DFT results

formula	space group	system	functional	remark	result
monoclinic CuAlAs4	Pc	-	HSE06	without LO-TO splitting	highest Γ-point phonon frequency 368 cm-1
orthorhombic Cs2PbGe	Ibca	-	HSE06	-	computed smallest direct gap 1.12 eV; computed E_g^SOC 1.01 eV
tetragonal Tl2In2Ga2Te9	P-4	-	r2SCAN+rVV10	-	theoretical density 6.53 g cm⁻³; signed distance to the hull of all other phases (positive above) 35 meV atom⁻¹; cohesive energy of the solid 2.93 eV/atom
cubic Cs4Pb3Ge	P-43n	temperature: 300	r2SCAN+rVV10	-	lattice thermal conductivity along the c axis at 300 K (BTE, r2SCAN) 0.23 W m-1 K-1